With DFT-r2SCAN, we obtain for an ordered alloy with Se substituting for 1 of 16 Si atoms in elemental silicon (Si) (space group #227) (neutral Si15Se supercell, space group F-43m, uniaxial tension along [111], all other stress components relaxed) (remark: the structure may change to another form before the highest stress) a d(Si–Se) of the most stretched bond at tensile strain ε = 4.4% of 3.456 Å, a d(Si–Se) of the most stretched bond at tensile strain ε = 4.7% of 3.476 Å, a d(Si–Se) of the most stretched bond at tensile strain ε = 5% of 3.477 Å, a d(Si–Se) of the most stretched bond at tensile strain ε = 7.5% of 3.608 Å, a d(Si–Se) of the most stretched bond at tensile strain ε = 10% of 3.745 Å and a d(Si–Se) of the most stretched bond at tensile strain ε = 12.5% of 3.892 Å.